{"compound": "Sc2TeSe2", "space_group": "No. 71", "method": "the study of doping limits (r2SCAN+rVV10, against HSE06's band edges)", "EC − EF at the n-type doping limit [eV]": -0.41, "p-type pinning level E_pin − E_VBM [eV]": 0.15}
{"compound": "In2Ca2O5", "space_group": "No. 62", "method": "the study of doping limits (r2SCAN, against HSE06's band edges)", "EC − EF at the n-type doping limit [eV]": -0.27, "p-type pinning level E_pin − E_VBM [eV]": 0.98}